Relaxed structures from a DFT study of Mg on Ga's site at the As core of the Frank partial of vacancy type in GaAs (F-43m)

They can include metastable forms and reference structures, such as a clean host or a free molecule. Learned potentials proposed many of the starting structures, and made any amorphous part.

The defect in the dipole's cell (As308Ga307Mg, charge -1), relaxed in r2SCAN:
616
Lattice="21.3215 -21.2769 -1.8854 20.0624 21.2769 1.9412 0 0 16.0337" pbc="T T T"
As 23.977 -11.88 0.05
Ga 26.301 -11.051 0.027
As 26.297 -8.589 0.033
Ga 28.542 -7.614 0.009
As 33.069 -7.447 0.035
Ga 7.862 -6.639 0.041
As 28.512 -5.205 0.023
Ga 24.011 -4.546 0.041
As 7.906 -4.173 0.029
Ga 30.555 -3.879 0.036
Ga 10.271 -3.611 -0.042
Ga 3.347 -2.963 0.028
As 24.101 -2.111 0.038
Ga 29.54 -1.698 0.036
Ga 26.363 -1.224 0.022
As 3.487 -0.48 0.04
As 37.706 -0.353 0.049
As 19.102 -18.342 0.091
Ga 21.49 -17.581 0.093
As 21.588 -15.118 0.072
Ga 23.951 -14.346 0.06
Ga 16.948 -14.1 0.076
As 17.003 -11.635 0.068
Ga 19.35 -10.948 0.064
Ga 12.43 -10.399 0.076
As 19.381 -8.498 0.06
As 12.445 -7.945 0.086
Ga 21.705 -7.756 0.051
Ga 14.813 -7.382 0.056
Ga 35.272 -6.258 0.053
As 21.71 -5.31 0.051
As 14.843 -4.95 0.057
Ga 17.189 -4.32 0.062
As 35.277 -3.731 0.051
Ga 37.635 -2.85 0.056
As 17.239 -1.902 0.083
Ga 19.554 -1.168 0.065
Ga 12.655 -0.563 0.083
As 12.577 1.779 0.855
Ga 9.531 7.56 1.745
As 7.4 6.152 1.93
As 14.09 7.68 1.935
As 9.541 10.03 1.876
Ga 11.684 11.34 1.912
Ga 27.489 -14.312 2.02
As 27.486 -11.802 2.037
Ga 29.694 -10.623 2.011
As 29.764 -8.156 2.033
Ga 25.157 -7.772 2.04
Ga 31.892 -6.779 2.043
As 25.153 -5.32 2.042
Ga 27.411 -4.386 2.028
As 31.887 -4.267 2.043
As 4.493 -3.846 2.032
Ga 6.88 -3.182 2.04
Ga 34.052 -2.932 2.049
As 27.726 -1.954 2.03
Ga 22.993 -1.249 2.046
As 7.144 -0.685 2.037
As 34.063 -0.302 2.041
Ga 4.798 0.307 2.024
Ga 31.872 0.995 2.03
As 22.988 1.178 2.041
Ga 25.294 1.954 2.031
As 4.949 2.806 2.02
As 32.155 3.478 2.021
Ga 7.368 3.553 1.995
Ga 34.539 4.034 2.023
As 25.301 4.361 2.022
As 18.528 4.528 2.038
Ga 27.645 4.928 2.019
Ga 20.816 5.302 2.023
As 34.652 6.52 2.012
As 27.725 7.361 2.004
As 20.844 7.742 1.994
Ga 30.103 7.866 2.007
Ga 23.157 8.478 1.997
Ga 16.333 8.586 1.973
As 30.125 10.323 1.998
As 23.186 10.921 1.982
As 16.309 11.03 1.955
Ga 25.525 11.603 1.988
Ga 18.61 11.866 1.967
As 25.559 14.048 1.977
As 18.634 14.323 1.956
Ga 20.972 15.102 1.966
As 21.038 17.561 1.958
As 22.669 -18.409 2.105
Ga 17.935 -17.489 2.094
As 25.132 -15.153 2.066
As 18.065 -15.01 2.08
Ga 20.429 -14.278 2.077
As 20.484 -11.814 2.067
As 13.548 -11.333 2.069
Ga 22.823 -11.049 2.055
Ga 15.901 -10.714 2.071
As 22.846 -8.59 2.053
As 15.924 -8.264 2.069
As 8.958 -7.566 2.052
Ga 18.271 -7.619 2.064
Ga 11.307 -6.958 2.06
As 18.294 -5.183 2.065
As 11.319 -4.476 2.061
Ga 20.609 -4.453 2.056
Ga 13.725 -4.09 2.057
As 20.687 -2.016 2.056
As 13.69 -1.692 2.057
Ga 16.071 -1.059 2.069
Ga 38.947 0.455 2.051
As 16.236 1.332 2.07
Ga 18.507 2.098 2.055
Ga 13.948 5.288 2.185
As 11.538 4.851 2.681
As 12.724 1.538 3.385
As 10.841 6.974 3.708
Ga 12.913 8.316 3.925
As 12.893 10.741 3.932
As 15.148 14.258 3.947
As 17.499 17.601 3.949
As 19.963 20.876 3.948
Ga 26.288 -11.051 4.044
As 26.289 -8.588 4.047
As 12.448 -7.934 4.04
Ga 28.519 -7.583 4.031
As 33.071 -7.456 4.049
As 28.498 -5.183 4.04
Ga 24.015 -4.549 4.049
Ga 30.552 -3.875 4.044
Ga 3.347 -2.963 4.029
Ga 29.537 -1.695 4.018
Ga 19.555 -1.164 4.049
Ga 26.365 -1.23 4.045
As 3.489 -0.481 4.004
Ga 1.155 0.395 3.998
As 30.532 0.501 4.039
Ga 35.356 0.518 4.037
As 26.397 1.151 4.044
Ga 21.857 2.019 4.044
Ga 15.032 2.123 4.015
As 8.568 2.612 4.047
As 35.614 3.05 4.032
Ga 3.74 3.646 3.999
As 28.736 4.119 4.042
As 21.913 4.453 4.033
Ga 31.122 4.481 4.037
Ga 24.219 5.192 4.041
As 31.211 6.939 4.016
Ga 33.575 7.484 4.019
As 24.272 7.622 4.001
As 17.443 7.782 3.992
Ga 26.611 8.276 3.987
Ga 19.735 8.585 4.001
As 26.642 10.709 3.986
As 19.748 11.034 3.977
Ga 29.016 11.252 3.998
Ga 15.134 11.782 3.957
Ga 22.072 11.794 3.984
As 22.115 14.249 3.973
Ga 24.467 14.962 3.982
Ga 17.465 15.132 3.958
Ga 19.867 18.399 3.957
As 19.101 -18.342 4.103
Ga 21.488 -17.584 4.108
As 21.587 -15.12 4.085
Ga 23.949 -14.346 4.073
Ga 16.946 -14.105 4.082
As 23.969 -11.88 4.063
As 17.004 -11.64 4.072
Ga 19.351 -10.95 4.071
Ga 12.437 -10.388 4.057
As 19.383 -8.499 4.067
Ga 21.707 -7.758 4.058
Ga 14.812 -7.364 4.076
Ga 7.858 -6.639 4.059
Ga 35.272 -6.26 4.061
As 21.713 -5.312 4.058
As 14.836 -4.928 4.078
Ga 17.187 -4.318 4.068
As 7.899 -4.171 4.064
As 35.277 -3.732 4.052
Ga 37.634 -2.848 4.064
As 24.103 -2.114 4.052
As 17.241 -1.899 4.052
Ga 12.699 -0.756 4.119
As 37.705 -0.352 4.054
Ga 8.244 0.116 4.144
As 19.558 1.266 4.081
As 15.183 4.513 4.099
Ga 17.439 5.348 4.052
Ga 10.267 -3.639 4.169
Ga 11.049 3.148 4.311
As 10.349 -1.223 4.806
Ga 28.611 1.829 4.799
Ga 9.56 7.355 5.811
As 9.592 9.899 5.846
As 7.358 6.144 5.907
As 14.001 7.529 5.948
Ga 11.683 11.324 5.934
As 27.495 -11.81 6.042
Ga 29.719 -10.66 5.971
As 29.773 -8.182 6.014
Ga 31.889 -6.775 6.046
Ga 27.409 -4.378 6.049
As 4.467 -3.852 6.04
As 27.743 -1.948 6.047
As 34.123 -0.332 6.049
Ga 4.663 0.337 6.029
Ga 31.931 0.875 6.04
As 22.941 1.167 6.047
Ga 25.22 1.913 6.037
As 4.949 2.818 5.999
As 32.151 3.415 6.029
Ga 7.381 3.591 6.012
Ga 34.524 4.025 6.034
As 25.343 4.342 6.026
Ga 27.671 5.062 6.024
Ga 20.815 5.292 6.044
As 34.65 6.512 6.025
As 27.712 7.459 6.011
As 20.862 7.734 6
Ga 30.107 7.886 6.014
Ga 16.254 8.515 5.987
Ga 23.171 8.481 6.004
As 30.133 10.338 6.005
As 23.189 10.922 5.99
As 16.284 10.981 5.965
Ga 25.532 11.584 5.997
Ga 18.59 11.843 5.977
As 25.561 14.036 5.989
As 18.624 14.306 5.965
Ga 20.965 15.094 5.973
As 21.036 17.556 5.963
As 22.687 -18.407 6.114
Ga 17.93 -17.487 6.102
As 25.142 -15.152 6.079
As 18.062 -15.007 6.089
Ga 20.426 -14.276 6.087
Ga 27.505 -14.32 6.055
As 20.481 -11.812 6.077
As 13.538 -11.313 6.075
Ga 22.819 -11.046 6.068
Ga 15.899 -10.726 6.075
As 22.843 -8.587 6.064
As 15.924 -8.282 6.069
Ga 25.155 -7.769 6.054
As 8.974 -7.576 6.06
Ga 18.269 -7.624 6.071
Ga 11.358 -7.09 6.073
As 25.153 -5.316 6.054
As 18.289 -5.189 6.07
As 11.409 -4.664 6.077
Ga 20.603 -4.459 6.062
As 31.885 -4.261 6.051
Ga 13.746 -4.011 6.086
Ga 6.834 -3.167 6.062
Ga 34.067 -2.947 6.057
As 20.658 -2.025 6.062
As 13.858 -1.571 6.113
Ga 22.969 -1.26 6.052
Ga 16.206 -1.029 6.078
As 6.922 -0.639 6.081
Ga 38.954 0.454 6.06
As 16.062 1.371 6.116
Ga 18.391 2.11 6.072
As 18.519 4.536 6.072
Ga 13.902 5.075 6.082
As 12.129 3.421 6.443
As 10.383 -1.19 7.332
Ga 28.61 1.831 7.273
As 10.705 6.881 7.859
Ga 12.837 8.206 7.943
As 12.875 10.67 7.94
Ga 28.54 -7.613 8.033
As 28.51 -5.204 8.043
As 7.914 -4.173 8.045
Ga 10.277 -3.615 7.978
Ga 3.35 -2.958 8.045
Ga 26.36 -1.223 8.038
Ga 8.334 0.212 7.959
Ga 1.156 0.398 8.034
As 30.53 0.502 8.038
As 26.396 1.157 8.033
As 19.568 1.258 8.049
As 8.589 2.822 8.044
As 35.612 3.048 8.039
Ga 3.769 3.647 8.005
As 28.733 4.125 8.012
As 21.932 4.449 8.039
Ga 31.122 4.482 8.018
Ga 24.231 5.191 8.015
As 31.211 6.94 8.017
Ga 33.571 7.498 8.023
As 24.273 7.621 8.014
As 17.454 7.781 7.986
Ga 26.611 8.273 8.033
Ga 19.745 8.583 7.994
As 26.64 10.706 8.012
As 19.75 11.031 7.982
Ga 29.011 11.247 8.009
Ga 15.111 11.758 7.961
Ga 22.073 11.792 7.991
As 15.14 14.245 7.954
As 22.11 14.246 7.98
Ga 24.459 14.957 7.986
Ga 17.46 15.127 7.965
As 17.499 17.6 7.957
Ga 19.872 18.401 7.965
As 19.986 20.879 7.957
As 19.1 -18.341 8.106
Ga 21.487 -17.58 8.108
As 21.588 -15.117 8.091
Ga 23.952 -14.342 8.083
Ga 16.948 -14.098 8.093
As 23.975 -11.878 8.07
As 17.003 -11.633 8.085
Ga 26.299 -11.051 8.054
Ga 19.35 -10.947 8.081
Ga 12.43 -10.401 8.092
As 26.296 -8.589 8.054
As 19.38 -8.496 8.077
As 12.446 -7.947 8.103
Ga 21.703 -7.755 8.069
As 33.069 -7.452 8.053
Ga 14.815 -7.389 8.069
Ga 7.864 -6.641 8.058
Ga 35.271 -6.262 8.071
As 21.707 -5.309 8.068
As 14.847 -4.96 8.067
Ga 24.009 -4.546 8.057
Ga 17.191 -4.325 8.078
Ga 30.553 -3.877 8.056
As 35.276 -3.733 8.068
Ga 37.633 -2.851 8.073
As 24.099 -2.111 8.055
As 17.244 -1.907 8.1
Ga 29.538 -1.696 8.053
Ga 19.557 -1.172 8.081
Ga 12.718 -0.615 8.084
As 3.491 -0.474 8.056
As 37.703 -0.354 8.065
Ga 35.355 0.516 8.062
Ga 21.864 2.015 8.054
As 15.127 4.519 8.117
Ga 17.397 5.349 8.081
Ga 14.975 2.113 8.219
Ga 10.741 4.381 8.175
As 12.628 1.704 8.842
Ga 9.487 7.563 9.834
As 14.096 7.659 9.946
As 9.536 10.027 9.904
Ga 11.687 11.333 9.937
Ga 29.698 -10.63 10.048
Ga 27.408 -4.383 10.045
As 4.501 -3.838 10.047
Ga 6.891 -3.168 10.046
As 27.724 -1.951 10.048
As 7.167 -0.658 10.032
Ga 4.808 0.314 10.034
Ga 31.872 0.996 10.047
Ga 25.294 1.954 10.049
As 4.965 2.814 10.026
As 32.154 3.479 10.038
Ga 7.38 3.592 10.04
Ga 34.538 4.034 10.04
As 25.301 4.361 10.042
Ga 27.645 4.927 10.038
Ga 20.835 5.303 10.041
As 7.37 6.173 9.964
As 34.652 6.521 10.029
As 27.725 7.36 10.022
As 20.851 7.742 10.011
Ga 30.103 7.864 10.024
Ga 23.162 8.48 10.014
Ga 16.34 8.583 9.983
As 30.125 10.32 10.014
As 23.189 10.923 9.999
As 16.308 11.026 9.97
Ga 25.527 11.604 10.005
Ga 18.611 11.865 9.983
As 25.562 14.051 9.993
As 18.635 14.322 9.973
Ga 20.974 15.103 9.983
As 21.041 17.563 9.975
As 22.669 -18.409 10.115
Ga 17.935 -17.489 10.11
As 25.133 -15.154 10.09
As 18.064 -15.01 10.097
Ga 20.428 -14.278 10.095
Ga 27.49 -14.311 10.077
As 20.482 -11.814 10.084
As 27.486 -11.802 10.065
As 13.548 -11.334 10.086
Ga 22.821 -11.048 10.076
Ga 15.901 -10.712 10.089
As 22.843 -8.589 10.071
As 15.922 -8.262 10.089
As 29.765 -8.162 10.053
Ga 25.155 -7.771 10.059
As 8.959 -7.57 10.068
Ga 18.27 -7.619 10.083
Ga 11.307 -6.96 10.077
Ga 31.893 -6.783 10.061
As 25.151 -5.318 10.059
As 18.292 -5.182 10.086
As 11.323 -4.479 10.081
Ga 20.607 -4.452 10.075
As 31.888 -4.27 10.059
Ga 13.735 -4.119 10.076
Ga 34.052 -2.933 10.066
As 20.684 -2.016 10.078
As 13.708 -1.731 10.08
Ga 22.991 -1.249 10.064
Ga 16.08 -1.07 10.092
As 34.062 -0.303 10.058
Ga 38.945 0.455 10.066
As 22.987 1.178 10.061
As 16.258 1.32 10.11
Ga 18.523 2.092 10.075
As 18.554 4.522 10.056
Ga 14.009 5.263 10.139
As 11.587 4.742 10.545
As 12.755 1.472 11.339
As 10.859 6.869 11.707
Ga 12.903 8.274 11.936
As 12.892 10.711 11.946
Ga 28.517 -7.581 12.047
Ga 3.346 -2.965 12.041
Ga 29.538 -1.695 12.034
As 3.486 -0.483 12.008
Ga 1.153 0.395 12.008
Ga 15.019 2.127 12.037
As 35.614 3.05 12.048
Ga 3.74 3.644 12.01
As 31.212 6.939 12.034
Ga 33.575 7.484 12.036
As 24.272 7.622 12.02
As 17.446 7.782 12.005
Ga 26.611 8.275 12.005
Ga 19.737 8.586 12.015
As 26.642 10.708 12.003
As 19.75 11.035 11.993
Ga 29.016 11.249 12.015
Ga 15.129 11.77 11.973
Ga 22.074 11.796 12
As 15.146 14.25 11.962
As 22.118 14.253 11.989
Ga 24.471 14.967 11.999
Ga 17.463 15.128 11.974
As 17.498 17.598 11.965
Ga 19.866 18.398 11.973
As 19.96 20.875 11.962
As 19.103 -18.343 12.118
Ga 21.491 -17.585 12.123
As 21.586 -15.121 12.102
Ga 23.948 -14.35 12.096
Ga 16.946 -14.104 12.099
As 23.969 -11.882 12.082
As 17.002 -11.639 12.091
Ga 26.288 -11.051 12.068
Ga 19.35 -10.949 12.089
Ga 12.437 -10.389 12.075
As 26.287 -8.587 12.065
As 19.381 -8.499 12.085
As 12.448 -7.935 12.058
Ga 21.705 -7.757 12.077
As 33.075 -7.465 12.062
Ga 14.812 -7.365 12.1
Ga 7.857 -6.642 12.071
Ga 35.273 -6.263 12.076
As 21.711 -5.311 12.077
As 28.497 -5.182 12.055
As 14.835 -4.93 12.11
Ga 24.013 -4.548 12.066
Ga 17.185 -4.317 12.092
As 7.898 -4.174 12.071
Ga 30.552 -3.876 12.06
As 35.277 -3.734 12.067
Ga 37.634 -2.849 12.08
As 24.101 -2.113 12.07
As 17.237 -1.899 12.084
Ga 19.551 -1.163 12.073
Ga 26.364 -1.229 12.063
Ga 12.706 -0.788 12.14
As 37.704 -0.352 12.07
As 30.532 0.501 12.056
Ga 35.356 0.518 12.053
As 26.396 1.152 12.063
As 19.559 1.267 12.109
Ga 21.857 2.019 12.067
As 8.564 2.599 12.056
As 28.735 4.119 12.06
As 15.19 4.518 12.096
As 21.912 4.453 12.059
Ga 31.122 4.481 12.055
Ga 24.217 5.192 12.062
Ga 17.444 5.347 12.052
Ga 10.264 -3.639 12.188
Ga 8.238 0.107 12.158
Ga 11.065 3.052 12.22
As 10.344 -1.223 12.828
Ga 28.611 1.828 12.817
As 7.388 6.115 13.939
Ga 9.625 7.301 13.886
As 9.61 9.865 13.859
Ga 11.686 11.31 13.949
Ga 29.728 -10.666 13.976
As 29.775 -8.185 14.022
Ga 4.649 0.326 14.038
As 4.935 2.807 14.004
As 32.152 3.414 14.047
Ga 7.369 3.548 14.044
As 25.342 4.342 14.047
Ga 27.67 5.062 14.042
As 34.65 6.512 14.042
As 14.004 7.528 13.965
As 27.711 7.459 14.029
As 20.855 7.734 14.018
Ga 30.106 7.885 14.032
Ga 16.247 8.515 13.996
Ga 23.166 8.479 14.021
As 30.133 10.337 14.023
As 23.187 10.92 14.007
As 16.285 10.981 13.981
Ga 25.53 11.583 14.013
Ga 18.59 11.843 13.993
As 25.56 14.034 14.005
As 18.625 14.306 13.981
Ga 20.965 15.094 13.989
As 21.036 17.556 13.978
As 22.687 -18.409 14.131
Ga 17.933 -17.488 14.118
As 25.15 -15.158 14.095
As 18.061 -15.009 14.106
Ga 20.424 -14.278 14.103
Ga 27.521 -14.335 14.07
As 20.481 -11.814 14.093
As 27.502 -11.818 14.056
As 13.537 -11.313 14.093
Ga 22.819 -11.047 14.085
Ga 15.899 -10.726 14.095
As 22.843 -8.587 14.081
As 15.924 -8.282 14.092
Ga 25.154 -7.767 14.07
As 8.971 -7.574 14.076
Ga 18.268 -7.624 14.09
Ga 11.356 -7.089 14.09
Ga 31.891 -6.78 14.057
As 25.153 -5.315 14.071
As 18.289 -5.19 14.091
As 11.406 -4.663 14.096
Ga 20.603 -4.459 14.081
Ga 27.409 -4.377 14.064
As 31.887 -4.264 14.064
Ga 13.738 -3.998 14.115
As 4.455 -3.864 14.055
Ga 6.82 -3.19 14.068
Ga 34.068 -2.948 14.072
As 20.657 -2.024 14.083
As 27.744 -1.948 14.063
Ga 22.969 -1.26 14.071
Ga 16.19 -1.016 14.104
As 6.892 -0.678 14.07
As 34.124 -0.333 14.066
Ga 38.955 0.453 14.075
Ga 31.932 0.874 14.057
As 22.942 1.167 14.068
As 16.041 1.386 14.144
Ga 25.22 1.913 14.057
Ga 18.376 2.115 14.093
Ga 34.524 4.024 14.051
As 18.494 4.541 14.095
Ga 13.877 5.064 14.064
Ga 20.796 5.291 14.064
As 13.839 -1.552 14.161
As 12.135 3.423 14.291
Ga 28.612 1.83 15.29
As 10.342 -1.185 15.356
As 10.83 6.795 15.893
Ga 8.235 0.165 15.973
As 8.503 2.666 16.046
Ga 3.771 3.64 16.02
As 28.735 4.125 16.029
Ga 31.123 4.483 16.035
Ga 24.223 5.191 16.032
As 31.211 6.941 16.034
Ga 33.571 7.498 16.04
As 24.269 7.621 16.031
As 17.441 7.784 16.004
Ga 12.824 8.227 15.954
Ga 26.608 8.273 16.05
Ga 19.734 8.58 16.012
As 12.887 10.684 15.957
As 26.638 10.705 16.029
As 19.745 11.029 15.999
Ga 29.01 11.249 16.026
Ga 15.115 11.765 15.977
Ga 22.068 11.787 16.008
As 22.104 14.241 15.997
As 15.144 14.251 15.971
Ga 24.452 14.948 16.003
Ga 17.461 15.13 15.981
As 17.501 17.602 15.973
Ga 19.873 18.402 15.981
As 19.988 20.879 15.971
Ga 1.155 0.396 16.05
As 30.531 0.501 16.055
Ga 35.357 0.516 16.078
As 26.398 1.156 16.051
As 19.561 1.262 16.066
Ga 21.858 2.016 16.071
As 35.614 3.047 16.055
As 21.92 4.45 16.057
Ga 17.349 5.353 16.102
Ga 14.931 2.161 16.23
As 15.059 4.561 16.155
Mg 10.755 4.112 16.288
